La2In (001) surface (Pnma, #62), 4.9 Å thick | r2SCAN meta-GGA (remark: doubtful: it includes the strain energy of another functional's geometry) | surface energy σ 0.92 J m-2
La2Zn6Ge3 (10-10) surface (P-62m, #189), 13.2 Å thick | MACE-MPA-0 (machine-learned potential) | surface energy σ 0.90 J m-2
Cs2PbF6 (11-20) surface (P-3m1, #164), 6.4 Å thick | PET-MAD-S 1.6+D3(BJ) (machine-learned potential) | surface energy σ 0.41 J m-2
HgZn2SSe2 (010) surface (Cm, #8), 4.0 Å thick | SCAN+rVV10 (remark: doubtful: it includes the strain energy of another functional's geometry) | surface energy σ 0.36 J m-2
V5WRu4 (P4/mmm), (110) surface, 4.2 Å film | PET-MAD-S 1.6 (machine-learned potential) | surface energy σ 2.60 J m-2
CaAs2 (010) surface (Pnma, #62), 3.8 Å thick | DFT-LDA (remark: doubtful: it includes the strain energy of another functional's geometry) | surface energy σ 0.70 J m-2
Mg2Au4CuSn (10-10) surface (R-3m, #166), 6.6 Å thick | r2SCAN+SOC (remark: doubtful: it includes the strain energy of another functional's geometry) | surface energy σ 0.88 J m-2
Ru3RhAl4 (100) surface (I4/mmm, #139), 10.5 Å thick | GGA-PBEsol | surface energy σ 2.53 J m-2